Simulation summary

With RPBE//r²SCAN+rVV10, we obtain for the etch step (*N)SiF3 + HF(g) + H2O(g) → *NH + H2O(g) + SiF4(g) (HF breaking the last Si-N back bond, with H2O as the proton's relay; once the site has reacted with 2 HF) on β-Si3N4(0001) with a mixed termination of 6.0 OH nm⁻² and 6.0 NH nm⁻² (simulation cell of 1.50 nm²) (remark: not checked against measurements; the adsorbed state has already changed a bond; the reference surface relaxed to a lower form; the surface is metastable, as it has a lower form) a pre-reaction coadsorption energy of the two molecules (negative values indicate binding) of -0.57 eV.
With ωB97M-V//r²SCAN+rVV10, we obtain for the etch step (*O)Si(OH)3 + H2O(g) + H2O(g) → *OH + H2O(g) + Si(OH)4(g) (H2O breaking the last Si-O back bond, with a second H2O as the proton's relay; once the site has reacted with 1 H2O) on amorphous SiO2 (4.1 OH/nm²) (initial d(Si–O) = 1.61, 1.62, 1.63, 1.64 Å at one Si site, 1.45 nm² supercell) (remark: not checked against measurements; one patch of a glass that a learned potential made; one site of one small amorphous model; the surface is metastable, as it has a lower form) a ΔE_co-ads of the two molecules prior to reaction (negative means binding) of -1.26 eV, a ΔE (separated reactants → separated products) of 0.77 eV, a most favorable ΔE_r among the sites examined, with reactants and products both at infinite separation of 0.71 eV, a ΔE_rxn (separated reactants → adsorbed products, before desorption) of -0.99 eV and a desorption energy of the two gaseous products together of 1.76 eV.